{"compound": "amorphous GaZnO_x (Ga/Zn = 1/1)", "system": "Ga atom (with a share of the trapped electrons; neighbours O at 1.86, 1.90 and 1.98 Å; nearest metal Zn at 2.44 Å; 3.14 Å from the defect) at an O vacancy holding one H (charge -1; as H on metal; the missing O was bonded to 2 Ga and 1 Zn; nearest metals Zn at 1.7 Å, Ga at 1.9 Å, Zn at 2.5 Å, Zn at 3.0 Å and Ga at 3.1 Å)", "method": "HSE06 on r2SCAN geometries", "remark": "such values missed their lab check; a learned potential made the glass; metals trap two of the electrons; includes a lasting rearrangement of the glass", "C_Q (e²qQ/h) of ⁷¹Ga [MHz]": -28.4, "quadrupole asymmetry parameter η": 0.66}
{"compound": "amorphous Ga-Zn oxide (Ga:Zn = 5:1)", "system": "Ga atom (neighbours O at 1.84, 1.84 and 1.87 Å; H at 1.60 Å; nearest metal Zn at 2.97 Å; 1.6 Å from the defect) at an O vacancy holding one H (charge +1; as H on metal; the missing O was bonded to 3 Ga; nearest metals Ga at 1.9 Å, Ga at 2.0 Å, Ga at 2.3 Å, Ga at 3.4 Å and Ga at 3.4 Å)", "method": "LAK on r2SCAN geometries", "remark": "such values missed their lab check; a learned potential made the glass", "C_Q (e²qQ/h) of ⁷¹Ga [MHz]": 22.3, "quadrupole asymmetry parameter η": 0.57}
{"compound": "amorphous InGaO_x (In/Ga = 1/5)", "system": "Ga atom (bonded to 5 O; 3.00 Å from the defect) at interstitial H (charge -1; as a hydroxyl; nearest metals Ga at 2.5 Å, Ga at 2.5 Å, Ga at 2.6 Å, Ga at 2.6 Å and Ga at 3.0 Å)", "method": "LAK on r2SCAN geometries", "remark": "such values missed their lab check; a learned potential made the glass; metals trap two of the electrons, and in HSE06 such forms are almost never as stable as charge +1", "C_Q (e²qQ/h) of ⁷¹Ga [MHz]": 13.9}
{"compound": "amorphous InGaO_x (In/Ga = 1/2)", "system": "Ga atom (with a share of the trapped electrons; neighbours O at 1.82, 1.88 and 1.90 Å; nearest metal In at 2.58 Å; 1.65 Å from the defect) at an O vacancy with one H 3.6 Å away (charge -1; as H on metal; the missing O was bonded to 1 In and 2 Ga; the metals nearest to the vacant site are In at 1.5 Å, Ga at 1.7 Å, In at 2.5 Å, Ga at 3.0 Å and Ga at 3.3 Å)", "method": "HSE06 on r2SCAN geometries", "remark": "such values missed their lab check; a learned potential made the glass; metals trap two of the electrons, and in HSE06 such forms are almost never as stable as charge +1", "C_Q (e²qQ/h) of ⁷¹Ga [MHz]": -22.5, "quadrupole asymmetry parameter η": 0.30}
{"compound": "amorphous Ga2O3", "system": "Ga atom (bonded to 5 O at 1.86 to 1.97 Å), defect-free, quenched sample 7", "method": "r2SCAN with semicore states", "remark": "such values missed their lab check; a learned potential made the glass", "C_Q (e²qQ/h) of ⁷¹Ga [MHz]": 16.4}
{"compound": "non-crystalline In–Ga–Zn oxide with [In]:[Ga]:[Zn] = 1:2:1", "system": "Ga atom (with a share of the trapped electrons; neighbours O at 1.90, 1.98 and 2.07 Å; nearest metal Zn at 2.58 Å; 1.57 Å from the defect) at an O vacancy holding one H (charge -1; as H on metal; the missing O was bonded to 1 In, 1 Ga and 1 Zn; nearest metals Ga at 1.6 Å, Zn at 1.7 Å, In at 2.5 Å, Zn at 3.2 Å and Ga at 3.2 Å)", "method": "HSE06 on r2SCAN geometries", "remark": "such values missed their lab check; a learned potential made the glass; metals trap two of the electrons, and in HSE06 such forms are almost never as stable as charge +1", "C_Q (e²qQ/h) of ⁷¹Ga [MHz]": -34.5, "quadrupole asymmetry parameter η": 0.60}
{"compound": "non-crystalline In–Ga–Zn oxide with [In]:[Ga]:[Zn] = 3:2:1", "system": "Ga atom (bonded to 4 O at 1.84 to 1.93 Å), quenched, defect-free, sample ID 8", "method": "r2SCAN with semicore states", "remark": "such values missed their lab check; a learned potential made the glass", "C_Q (e²qQ/h) of ⁷¹Ga [MHz]": 9.3}
{"compound": "InGaZnO4 with an amorphous structure", "system": "Ga atom (bonded to 4 O; 3.55 Å from the defect) at an O vacancy holding one H (charge -1; as H on metal; the missing O was bonded to 2 Ga and 1 Zn; nearest metals Ga at 1.5 Å, Ga at 1.5 Å, Zn at 2.0 Å, Zn at 3.8 Å and In at 3.8 Å)", "method": "HSE06 on r2SCAN geometries", "remark": "such values missed their lab check; a learned potential made the glass; metals trap two of the electrons, and in HSE06 such forms are almost never as stable as charge +1", "C_Q (e²qQ/h) of ⁷¹Ga [MHz]": 11.8}
{"compound": "non-crystalline In–Ga–Zn oxide with [In]:[Ga]:[Zn] = 1:4:1", "system": "Ga atom (neighbours O at 1.81, 1.87, 1.93, 2.03 and 2.05 Å; nearest metal Ga at 2.88 Å; 2.51 Å from the defect) at interstitial H (charge +1; as a hydroxyl; nearest metals Ga at 2.5 Å, Ga at 2.5 Å, Ga at 2.8 Å, Ga at 2.8 Å and In at 3.0 Å)", "method": "HSE06 on r2SCAN geometries", "remark": "such values missed their lab check; a learned potential made the glass", "C_Q (e²qQ/h) of ⁷¹Ga [MHz]": -23.0, "quadrupole asymmetry parameter η": 0.01}
{"compound": "amorphous GaZnO_x (Ga/Zn = 2/1)", "system": "Ga atom (bonded to 4 O; 3.29 Å from the defect) at an O vacancy with one H 2.6 Å away (charge -1; as H on metal; the missing O was bonded to 3 Ga; the metals nearest to the vacant site are Ga at 1.4 Å, Ga at 1.6 Å, Ga at 2.2 Å, Ga at 3.4 Å and Zn at 3.4 Å)", "method": "DFT (r2SCAN)", "remark": "such values missed their lab check; a learned potential made the glass; metals trap two of the electrons", "C_Q (e²qQ/h) of ⁷¹Ga [MHz]": -12.4, "quadrupole asymmetry parameter η": 0.80}
{"compound": "amorphous In-Ga-Zn oxide (In:Ga:Zn = 2:3:1)", "system": "Ga atom (neighbours O at 1.91, 1.92 and 2.04 Å; H at 1.53 Å; nearest metal Ga at 3.15 Å; 1.53 Å from the defect) at an O vacancy with one H 2.5 Å away (charge -1; as H on metal; the missing O was bonded to 2 Ga and 1 Zn; the metals nearest to the vacant site are Ga at 1.4 Å, Zn at 1.6 Å, Ga at 2.9 Å, Ga at 3.4 Å and Zn at 3.4 Å)", "method": "LAK on r2SCAN geometries", "remark": "such values missed their lab check; a learned potential made the glass; metals trap two of the electrons, and in HSE06 such forms are almost never as stable as charge +1; the sign means little, as η is near 1", "C_Q (e²qQ/h) of ⁷¹Ga [MHz]": -33.1, "quadrupole asymmetry parameter η": 0.93}
{"compound": "amorphous In-Ga oxide (In:Ga = 1:1)", "system": "Ga atom (bonded to 5 O; 3.05 Å from the defect) at an O vacancy holding two H (charge +2; as one H on metal and a hydroxyl; the missing O was bonded to 3 Ga; nearest metals Ga at 1.9 Å, Ga at 2.0 Å, Ga at 2.4 Å, In at 3.3 Å and Ga at 3.3 Å)", "method": "LAK on r2SCAN geometries", "remark": "such values missed their lab check; a learned potential made the glass", "C_Q (e²qQ/h) of ⁷¹Ga [MHz]": 18.4}